Calculated properties

amorphous SiO2 with 4.1 OH per nm², intact adsorbed TiF4, coverage 0.69 per nm² by r²SCAN on r²SCAN+rVV10 geometries (remark: one small patch, and a learned potential made the glass; the surface is metastable, as it has a lower form) -> adsorbate-induced vacuum level shift relative to the adsorbate-free surface 0.71 eV